AlCuNi (Cmcm) ((010)-plane biaxial strain: -2.4%) was studied in DFT (r2SCAN) (remark: without LO-TO splitting), where its highest-frequency Γ mode without LO–TO splitting equals 384 1/cm. ordered Sr0.5Ca1.5P (R-3m) was studied in r²SCAN+D3(BJ), where its average volume per atom equals 36.0 Å3/atom. Within WC, ScInSe3 (P21/m) (remark: doubtful: it includes the strain energy of another functional's geometry) is found to have a heat of formation of -1.09 eV/atom. Within PET-MAD-S 1.6 (machine-learned potential), V2MgO6 (C2/m) (at p = 4 GPa) is found to have a directionally averaged lattice thermal conductivity κL at 300 K of 5.670 W m-1 K-1 and a mean κ_lat of the monoisotopic crystal at T = 300 K of 5.685 W m-1 K-1. Within PET-OMat-S (machine-learned potential), HfTaZn2 (P4/mmm) is found to have a heat of formation of -0.06 eV/atom. ZnPdRhAl (F-43m) was studied in r²SCAN+rVV10, where its electronic density of states near the Fermi level (within about 0.2 eV) equals 0.407 states/eV per atom and its average vF equals 5.663 10⁵ m/s. Zn3HgMg2O6 (P3m1) was studied in DFT-PBEsol, where its lowest Γ-point phonon frequency excluding acoustic modes (imaginary reported as negative) equals 21.21 1/cm. Within HSE12s, ZnZrMg (P4/nmm) ((001)-plane biaxial strain: +1.2%) is found to have an electronic density of states near the Fermi level (within about 0.2 eV) of 0.536 states/eV per atom, a strain-induced change in total energy of 1.793 meV/atom and an average in-plane stress (σxx + σyy)/2 (tensile > 0) of 1.012 GPa.